DFT results

At the DFT-r2SCAN level, Gd₂CuO₄(111) [Cmce, orthorhombic] (outermost layer 2 O, subsurface 2 Gd, from the bulk band edges) shows an E_vac − E_CBM of 4.4 eV. According to DFT-r2SCAN, Li₃Sr₂NbN₄(010) [Pnnm, orthorhombic] (outermost layer half a layer of N, subsurface half a layer of Sr, half a layer of N and Li₂Nb, from the bulk band edges) has an E_vac − E_CBM of 1.7 eV. At the DFT-HSE06 level, Hf₃SiO₈(112) [I-42m, tetragonal] (outermost layer O, subsurface O and 2 O, from the bulk band edges) shows an E_vac − E_CBM of 1.9 eV. At the r²SCAN+rVV10 level, Ba₉La₂S₁₂(101) [C2/m, monoclinic] (outermost layer 2 S, subsurface Ba₉La₂S₈, from the bulk band edges) shows an E_vac − E_CBM of 2.2 eV. According to DFT-HSE06, the (0001) surface of LiTbSe2 [R-3m] (ending in half a plane of Li over Se, from the bulk band edges) (remark: 4f levels left out) has an E_vac − E_CBM of 2.6 eV. According to DFT-HSE06, Fe₂P₂O₇(001) [P-1, triclinic] (outermost layer 2 O, subsurface Fe, from the bulk band edges) has an E_vac − E_CBM of 2.0 eV. According to DFT-HSE06, cubic Ho₂O₃(110) (outermost layer HoO₂, subsurface O, 2 Ho, O, HoO₂ and Ho₄O₆, from the bulk band edges) (remark: 4f levels left out) has an E_vac − E_CBM of 0.5 eV. At the DFT-r2SCAN level, Ag₃AsSe₃(11-20) [R3c, rhombohedral] (outermost layer Ag, subsurface AgSe, from the bulk band edges) shows an E_vac − E_CBM of 3.8 eV. According to DFT-r2SCAN, the (010) surface of In7Cr9S24 [Cm] (ending in In over 2 S, InCr2S4, 2 S, Cr and CrS, from the bulk band edges) has an E_vac − E_CBM of 5.0 eV. At the DFT-HSE06 level, KH(210) [Fm-3m, cubic] (outermost layer KH, subsurface KH, from the bulk band edges) shows an E_vac − E_CBM of 0.1 eV. According to DFT-HSE06, SrSn₄Te₅(011) [Immm, orthorhombic] (outermost layer half a layer of Te, subsurface Sn, Te, Sn, Te and Sr, from the bulk band edges) has an E_vac − E_CBM of 3.9 eV. According to DFT-r2SCAN, Ti₃TaO₈(001) [P2, monoclinic] (outermost layer 2 O, subsurface Ti, Ti, 2 O, 2 O and Ta, from the bulk band edges) has an E_vac − E_CBM of 4.1 eV. According to r²SCAN+rVV10, ZnInF₃(021) [Cmcm, orthorhombic] (outermost layer F, subsurface InF, from the bulk band edges) has an E_vac − E_CBM of 4.5 eV. According to r²SCAN+rVV10, ordered CdTe₀.₇₅Se₀.₂₅(10-116) [R3m, rhombohedral] (outermost layer Cd₄Te₃Se, subsurface Cd₄Te₃Se, from the bulk band edges) has an E_vac − E_CBM of 4.7 eV. At the DFT-HSE06 level, BaTa₂V₂O₁₁(10-14) [R-3m, rhombohedral] (outermost layer half a layer of Ta₂O₆, subsurface V, from the bulk band edges) shows an E_vac − E_CBM of 4.9 eV. According to DFT-r2SCAN, a (01-11)-oriented surface of Yb₂O₂(CN₂) [P-3m1, trigonal] (outermost layer O, subsurface N, from the bulk band edges) has an E_vac − E_CBM of 5.2 eV. According to r²SCAN+rVV10, NaCdSb(100) [Pnma, orthorhombic] (outermost layer Na, subsurface Cd, from the bulk band edges) has an E_vac − E_CBM of 2.7 eV. At the DFT-HSE06 level, the (100) surface of C8HN4O2Rb [P21/c] (ending in OH over RbCN2, from the bulk band edges) shows an E_vac − E_CBM of 3.7 eV. According to DFT-HSE06, Sr₄AlTaO₈(010) [Cmmm, orthorhombic] (outermost layer Sr₂O₂, subsurface AlTaO₄, from the bulk band edges) has an E_vac − E_CBM of -0.5 eV. At the r²SCAN+U level, a (001)-oriented surface of gillespite II (BaFeSi₄O₁₀) (outermost layer Ba, subsurface 2 O, from the bulk band edges) shows an E_vac − E_CBM of -0.2 eV. At the DFT-HSE06 level, Ti₂FeNiSb₂(10-11) [R3m, rhombohedral] (outermost layer Ti, subsurface Sb and Fe, from the bulk band edges) shows an E_vac − E_CBM of 2.6 eV. At the DFT-r2SCAN level, BaAgSeF(101) [P4/nmm, tetragonal] (outermost layer Ba, subsurface AgF, from the bulk band edges) shows an E_vac − E_CBM of 1.3 eV. At the DFT-HSE06 level, the (110) surface of Zn3(BO3)2 [P-1] (ending in ZnO over Zn2O3, from the bulk band edges) shows an E_vac − E_CBM of 3.2 eV. At the DFT-HSE06 level, Zr₃O₃N₂(010) [Cm, monoclinic] (outermost layer Zr₃O₃N₂, subsurface Zr₃O₃N₂, from the bulk band edges) shows an E_vac − E_CBM of 1.9 eV.